Computed values

At the r²SCAN+rVV10//rev-vdW-DF2 level, the loss of one H atom from adsorbed CH3C to the Ru(10-11) surface, leaving CH2C* and H* (remark: not checked against measurements) shows a reaction energy relative to isolated adsorbed species, without coadsorbate interactions of -0.03 eV. According to RPBE//rev-vdW-DF2, CC(O)CO* → CCO* + CO* on Mo(111) (remark: not checked against measurements) has a reaction energy relative to isolated adsorbed species, without coadsorbate interactions of -0.91 eV.